DFT results

one additional Ir atom in an sp²-bonded amorphous BN network, charge -1, Fermi level at mid-gap, mean over cells' lowest sites by HSE06 on r²SCAN geometries (remark: not checked against measurements; the glass is a bond-switching model; the glass settled further in some cells) => incorporation energy relative to an isolated Ir atom -4.14 eV
Mo2C (space group Pbcn), Zn on C's site, rich limits set by the pure elements or spontaneous vacancies, ignoring other compounds by optB86b-vdW on r²SCAN geometries (remark: not checked against measurements) => solution energy of Zn under Mo-rich conditions, relative to bulk Zn 4.28 eV, solution energy of Zn under C-rich conditions, relative to bulk Zn 4.84 eV
Hf (space group P63/mmc), interstitial B, most stable site, B next to 6 Hf, B taken from B2H6 with release of H2 by r²SCAN+rVV10 on rescaled r²SCAN geometries (remark: the same calculation in r2SCAN missed its lab check on heats of solution) => solution energy without ZPE correction -0.59 eV, ZPE-corrected solution energy (ZPE from r2SCAN) -0.93 eV
zirconium diboride (space group P6/mmm), Na_Zr by r²SCAN (remark: not checked against measurements; may not be converged with the cell's size) => solution energy of Na relative to bulk Na and bulk Zr 4.12 eV
titanium diboride (space group P6/mmm), Cr_Ti by RPBE on r²SCAN geometries (remark: not checked against measurements; may not be converged with the cell's size) => solution energy of Cr relative to bulk Cr and bulk Ti 2.48 eV
hafnium nitride (space group Fm-3m), Ca_Hf by r²SCAN (remark: not checked against measurements) => solution energy of Ca relative to bulk Ca and bulk Hf 0.27 eV
zinc interstitial in amorphous La2O3, charge 0, mean over cells' lowest sites by r²SCAN+rVV10 on r²SCAN geometries (remark: not checked against measurements; a learned potential made the glass; charge or spin leaves the guest in some cells; the glass settled further in some cells) => solution energy with bulk zinc as the reference state 1.05 eV, incorporation energy relative to an isolated Zn atom -0.64 eV
RuSi (space group Pm-3m), W on Si's site by r²SCAN (remark: not checked against measurements; may not be converged with the cell's size) => solution energy of W relative to bulk W and bulk Si 2.83 eV
ruthenium aluminide (space group Pm-3m), Sc_Ru by r²SCAN (remark: not checked against measurements) => solution energy of Sc relative to bulk Sc and bulk Ru 0.24 eV
Ta4N5 (space group I4/m), Cd_Ta, rich limits set by the pure elements or spontaneous vacancies, ignoring other compounds by optB86b-vdW on r²SCAN geometries (remark: not checked against measurements) => solution energy of Cd under Ta-rich conditions, relative to bulk Cd 4.97 eV, solution energy of Cd under N-rich conditions, relative to bulk Cd 2.42 eV
MgSiO3 in the amorphous state, one H2O molecule, at one cell's lowest site, centred 2.45 Å from the nearest atom of the undisturbed glass, closest contact H to O 1.81 Å by r²SCAN+rVV10 (remark: not checked against measurements; a learned potential made the glass; bonds of the glass change; for the intact gas, which may also react with the glass) => energy of solution from the gas phase (negative if energetically favourable) -1.57 eV, ZPE correction to the solution energy 0.14 eV
Ag (space group Fm-3m), Ru on Ag's site by RPBE on r²SCAN geometries (remark: not checked against measurements) => E_sol(Ru) vs. bulk Ru 2.00 eV
lanthanum interstitial in amorphous Na2Si2O5, charge +1, Fermi level at mid-gap, mean over cells' lowest sites by PBEsol on r²SCAN geometries (remark: not checked against measurements; a learned potential made the glass) => solution energy with bulk lanthanum as the reference state -2.55 eV, incorporation energy relative to an isolated La atom -7.29 eV
purple plague (space group Fm-3m), Sc_Al, rich limits set by the pure elements or spontaneous vacancies, ignoring other compounds by PBEsol on r²SCAN geometries (remark: not checked against measurements) => solution energy of Sc under Au-rich conditions, relative to bulk Sc -0.79 eV, solution energy of Sc under Al-rich conditions, relative to bulk Sc -0.11 eV
dinickel silicide (space group Pnma), chlorine trapped by the silicon vacancy, Cl next to 9 Ni, including the vacancy's formation, Cl taken from HCl with release of H2, removed Si referred to the pure element by r²SCAN (remark: not checked against measurements) => solution energy without ZPE correction 4.72 eV, E_sol (with ZPE) 4.71 eV
trimolybdenum silicide (space group Pm-3n), Ta_Si, rich limits set by the pure elements or spontaneous vacancies, ignoring other compounds by RPBE on r²SCAN geometries (remark: not checked against measurements) => solution energy of Ta under Mo-rich conditions, relative to bulk Ta 0.61 eV, solution energy of Ta under Si-rich conditions, relative to bulk Ta 1.84 eV
Na2Si2O5 in the amorphous state, one triplet O2 molecule, at one cell's lowest site, centred 2.54 Å from the nearest atom of the undisturbed glass, closest contact O to Na 2.42 Å by rev-vdW-DF2 on r²SCAN+rVV10 geometries (remark: not checked against measurements; a learned potential made the glass; the search can miss sites where the gas takes an electron or reacts) => energy of solution from the gas phase (negative if energetically favourable) -0.02 eV
titanium disilicide (space group Cmcm), Ge_Ti, rich limits set by the pure elements or spontaneous vacancies, ignoring other compounds by optB86b-vdW on r²SCAN geometries (remark: not checked against measurements) => solution energy of Ge under Ti-rich conditions, relative to bulk Ge 4.72 eV, solution energy of Ge under Si-rich conditions, relative to bulk Ge 3.03 eV
vanadium nitride (space group P-6m2), Os_V by r²SCAN (remark: not checked against measurements) => solution energy of Os relative to bulk Os and bulk V 3.91 eV
nickel disilicide (space group Fm-3m), hydrogen trapped by the silicon vacancy, H next to 1 Ni and 1 Si, including the vacancy's formation, H taken from H2 gas, removed Si referred to the pure element by PBEsol on rescaled r²SCAN geometries (remark: not checked against measurements) => solution energy without ZPE correction 1.06 eV, ZPE-corrected solution energy (ZPE from r2SCAN) 1.12 eV
pentatitanium trisilicide (space group P6_3/mcm), Ca_Ti, the lowest of the inequivalent sites by optB86b-vdW on r²SCAN geometries (remark: not checked against measurements) => solution energy of Ca relative to bulk Ca and bulk Ti 1.81 eV
ZrSi2 (space group Cmcm), interstitial Ta by PBEsol on r²SCAN geometries (remark: not checked against measurements) => E_sol(Ta) vs. bulk Ta 2.96 eV
an extra Co atom in amorphous silicon oxycarbide with 9% C and no H, charge -1, Fermi level at mid-gap, mean over cells' lowest sites by r²SCAN+rVV10 on r²SCAN geometries (remark: not checked against measurements; the glass is a bond-switching model) => solution energy with bulk cobalt as the reference state 3.27 eV, incorporation energy relative to an isolated Co atom -1.63 eV
tantalum nitride (space group P-62m), Cu_N by RPBE on r²SCAN geometries (remark: not checked against measurements; may not be converged with the cell's size) => heat of solution of copper (references: bulk Cu, N2) 6.56 eV